First-principles data

Hg3VTe2F6 (space group C2/m) by HSE06 => size of the largest magnetic moment inside any vanadium atomic sphere 0.79 Bohr magnetons